When cleavage of chlorine from surface-bound SiBr₂Cl, with SiBr₂ and Cl both staying adsorbed, on C54-TiSi₂(111) terminated by silicon is calculated with optB88-vdW//rev-vdW-DF2 (remark: the same calculation in rev-vdW-DF2 missed its lab check), the activation barrier from the adsorbed reactant is 0.21 eV.
When splitting of chemisorbed SiH₃I into adsorbed SiH₃ and an iodine adatom on Si-terminated NiSi₂(111) is calculated with RPBE//rev-vdW-DF2 (remark: the reactant is unbound in this method, so this means little), the activation barrier from the adsorbed reactant is 0.48 eV.